When Cu on a lattice site (CuIr) in fcc iridium (1 in 27) is calculated with PW91, the density of states within about 0.4 eV of the Fermi level is 0.968 states/eV per atom.

We ran PBE on Si<sub>7</sub>C (P-43m) and found that its density of states within about 0.4 eV of the Fermi level is 0.083 states/eV per atom, its highest zone-centre vibration of the computed cell is 574.2 cm⁻¹ and its energy of mixing from C and Si in the Fd-3m structure is 176.5 meV/atom.

When a neutral H interstitial in Zr2AlN (P63/mmc) (32-atom cell) is calculated with r²SCAN, the density of states within about 0.4 eV of the Fermi level is 0.351 states/eV per atom.

We ran PBE on Pt<sub>8</sub>Ti (I4/mmm) and found that its density of states within about 0.4 eV of the Fermi level is 0.867 states/eV per atom.

We ran PBEsol on W substituting for Zr (WZr) (site 2 of 2) in TiZr<sub>2</sub>HfN<sub>4</sub> (P2/m) (under +1.2% of biaxial strain in the (001) plane ({0001} on the underlying hexagonal axes), 25% W) and found that its density of states within about 0.4 eV of the Fermi level is 0.391 states/eV per atom.

We ran LDA on a neutral vacancy on the N sublattice (VN) in TaTiN<sub>2</sub> (P-3m1) (36-atom cell) and found that its density of states within about 0.4 eV of the Fermi level is 0.566 states/eV per atom.

We ran PBE on FeCo3PtNi3 (P-4m2) and found that its density of states within about 0.4 eV of the Fermi level is 1.118 states/eV per atom, its spin polarisation near the Fermi level is -50.44 % and its largest spin moment on one atom is 2.639 μB.

When ZrTe2 (P-3m1) is calculated with PBE+D3(BJ), the density of states within about 0.4 eV of the Fermi level is 0.342 states/eV per atom.

When a 2D sheet of Nb<sub>4</sub>Se<sub>3</sub>S<sub>5</sub> is calculated with PBEsol (remark: doubtful), the density of states within about 0.4 eV of the Fermi level is 0.671 states/eV per atom.

When PtNiCuAl3 (R3m) is calculated with PBEsol, the density of states within about 0.4 eV of the Fermi level is 0.499 states/eV per atom.

When L10 silver antimony telluride is calculated with r²SCAN, the density of states within about 0.4 eV of the Fermi level is 0.407 states/eV per atom.

We ran PBEsol on LiFeP (P4/nmm) (remark: doubtful) and found that its density of states within about 0.4 eV of the Fermi level is 0.484 states/eV per atom.

When Sc2Ta2GaAs (F222) is calculated with PBE, the density of states within about 0.4 eV of the Fermi level is 0.469 states/eV per atom.

When N substituting for C (NC) (next to 6 Zr) in WZr<sub>2</sub>Hf<sub>2</sub>C<sub>5</sub> (R-3m) (20% N) is calculated with PBE, the density of states within about 0.4 eV of the Fermi level is 0.264 states/eV per atom.

When a neutral vacancy on the Si sublattice (VSi) (next to 4 Si) in Si<sub>3</sub>C (P-4m2) (32-atom cell) is calculated with GFN1-xTB (tight binding), the density of states within about 0.4 eV of the Fermi level is 0.079 states/eV per atom.

We ran r2SCAN+rVV10 on tetragonal WSi2 (I4/mmm) and found that its density of states within about 0.4 eV of the Fermi level is 0.105 states/eV per atom.

When A15 triniobium aluminide (Pm-3n) is calculated with PBEsol, the density of states within about 0.4 eV of the Fermi level is 1.267 states/eV per atom.

When V2AlC MAX phase (P63/mmc) is calculated with LDA, the density of states within about 0.4 eV of the Fermi level is 0.557 states/eV per atom.

We ran PBEsol on Ag substituting for Pt (AgPt) in Ni<sub>3</sub>Pt<sub>2</sub>Fe (P4/mmm) (25% Ag) and found that its density of states within about 0.4 eV of the Fermi level is 1.206 states/eV per atom, its spin polarisation near the Fermi level is -47.54 %, its net spin moment of the cell is 10.02 μB and its largest spin moment on one atom is 2.730 μB.

We ran PBEsol on Li substituting for Ta (LiTa) (next to 4 Nb and 4 Ta) in NbTa<sub>3</sub> (Fm-3m) (1 in 24) and found that its density of states within about 0.4 eV of the Fermi level is 1.211 states/eV per atom.

When NbSiC<sub>2</sub> (P3m1) is calculated with PBEsol, the density of states within about 0.4 eV of the Fermi level is 0.324 states/eV per atom.

We ran LDA (VWN) on Au substituting for Co (AuCo) in CoSi<sub>2</sub> (cobalt disilicide) (R-3m) (under -1% of biaxial strain in the (111) plane, 1 in 8) and found that its density of states within about 0.4 eV of the Fermi level is 0.284 states/eV per atom.

When O substituting for B (OB) in LuNi<sub>2</sub>B<sub>2</sub>C (lutetium nickel borocarbide) (I4/mmm) (1 in 10) is calculated with PBE, the density of states within about 0.4 eV of the Fermi level is 0.358 states/eV per atom.

We ran PBE+D3(BJ) on a neutral vacancy on the Se sublattice (VSe) (site 1 of 7) in TaHf<sub>3</sub>Se<sub>7</sub>Te (P3m1) (36-atom cell) and found that its density of states within about 0.4 eV of the Fermi level is 0.408 states/eV per atom.